DFT results

The etch step (*O)3Si(CH3) + HF(g) + H2O(g) → (*O)3SiF + CH4(g) + H2O(g) (HF replacing CH3, with H2O as the proton's relay) on α-cristobalite SiO2 (101) slab, Si-CH3 coverage 4.9 nm⁻² (1.63 nm² cell) was studied in r²SCAN+rVV10, where its barrier ZPE correction (referenced to the adsorbed initial state) equals -0.06 eV, its transition-state ZPVE relative to that of the separated reactants equals 0.11 eV, its zero-point contribution to the pre-reaction co-adsorption energy of the two molecules equals 0.17 eV and its ZPVE term in ΔEr (sep. reactants → sep. products) equals 0.04 eV. Within r²SCAN+rVV10, the reaction Si-N-H* + Ti(NMe2)4 → Si-N-Ti(NMe2)3* + HNMe2 (next cycle's ligand exchange; following N-H* + SiCl4 → N-SiCl3* + HCl and then N-SiCl3* + NH3 → N-SiCl2(NH2)* + HCl and then N-SiCl2(NH2)* + NH3 → N-SiCl(NH2)2* + HCl and then N-SiCl(NH2)2* + NH3 → N-Si(NH2)3* + HCl; the grafted Si is bonded to one NH of the surface) on β-Si3N4(0001) with 6.0 NH2 and 6.0 NH per nm² (1.50 nm² cell) is found to have a ZPVE correction to ΔE‡ referenced to the adsorbed reactants of -0.09 eV, a vibrational zero-point contribution to the saddle-point energy relative to the reactants at infinite separation of -0.10 eV, a ΔZPE of adsorption prior to reaction of 0.00 eV and a reaction zero-point energy change ΔZPE (infinitely separated reactants to infinitely separated products) of 0.00 eV. Within r²SCAN+rVV10, the ligand transfer F* + Si(CH3)3(NMe2) → NMe2* + SiF(CH3)3, which hands NMe2 to a top Al atom (originally bonded to 2 O and 2 F) on non-crystalline Al2O3 with 7.2 F atoms per square nanometre (1.11 nm² cell) (remark: one patch of a glass that a learned potential made; the surface is metastable, as it has a lower form) is found to have a ZPE correction to Ea (from the adsorbed state) of -0.02 eV, a difference in zero-point vibrational energy between the transition state and the separated reactants of -0.01 eV, a ΔZPE_ads (before reaction) of 0.01 eV and a zero-point correction to ΔEr, non-interacting reactants to non-interacting products of 0.00 eV. Within r²SCAN+rVV10, the reaction O-H* + O-Ti(NMe2)3* → (O)2Ti(NMe2)2* + HNMe2 (later ligand exchange; following O-H* + Ti(NMe2)4 → O-Ti(NMe2)3* + HNMe2; the grafted Ti is bonded to one O of the surface) on Si(100)-(2×1), with one OH and one H on each dimer, and every OH on the same side of the row (1.18 nm² cell) (remark: the saddle covers only part of the step) is found to have a zero-point-energy contribution to the activation barrier of 0.05 eV. The etch step (*Ge)2GeF2 + HCl(g) → (*Ge)GeClF2 + *GeH (HCl breaking the Ge-Ge back bond; once the site has reacted with 1 HF) on (111)-oriented germanium in which every top surface atom carries one H atom (1.25 nm² cell) was studied in r²SCAN+rVV10, where its barrier ZPE correction (referenced to the adsorbed initial state) equals -0.10 eV, its transition-state ZPVE relative to that of the separated reactants equals -0.06 eV, its zero-point vibrational energy (ZPVE) correction to the pre-reaction adsorption energy equals 0.05 eV and its ZPE correction to the reaction energy (separated reactants → product) equals 0.04 eV. Within r²SCAN+rVV10, the etch step (*Ge)(*Si)GeF2 + HF(g) → (*Si)GeF3 + *GeH (HF breaking the Ge-Ge back bond; once the site has reacted with 1 HF) on (2×1) Si0.5Ge0.5(100) with one hydrogen atom chemisorbed on each atom of the surface dimers (at the Ge that starts bonded to F at 1.75, F at 1.77, Si at 2.39 and Ge at 2.43 Å, whose 2.43 Å bond breaks, 1.22 nm² cell) (remark: one random arrangement of the alloy) is found to have a barrier ZPE correction (referenced to the adsorbed initial state) of -0.15 eV, a transition-state ZPVE relative to that of the separated reactants of -0.08 eV, a zero-point vibrational energy (ZPVE) correction to the pre-reaction adsorption energy of 0.08 eV and a ZPE correction to the reaction energy (separated reactants → product) of 0.01 eV. The reaction O-MoF5* + H2O → O-MoF4(OH)* + HF (co-reactant's ligand exchange; following O-H* + MoF6 → O-MoF5* + HF; the grafted Mo is bonded to one O and one OH of the surface) on amorphous InGaZnO4 with 6.9 OH groups per square nanometer (1.16 nm² cell) was studied in r²SCAN+rVV10 (remark: one patch of a glass that a learned potential made; the saddle may be that of another motion), where its zero-point vibrational contribution to the activation energy out of the adsorbed precursor state equals -0.03 eV and its change in the transition-state energy on including ZPE, versus separated reactants equals 0.07 eV. Within r²SCAN+rVV10, the reaction N2H4(g) → N2H3* + H* (dissociative adsorption; N2H3 goes to the Al atom and H to the N atom) at two top atoms that face each other across a trough (bare Al and bare N) on adsorbate-free AlN(10-10) (1.23 nm² cell) is found to have a ZPVE correction to ΔE‡ referenced to the adsorbed reactants of -0.11 eV, a vibrational zero-point contribution to the saddle-point energy relative to the reactants at infinite separation of -0.04 eV, a ΔZPE of adsorption prior to reaction of 0.07 eV and a zero-point correction to the reaction energy from the separated reactants to the product of 0.05 eV.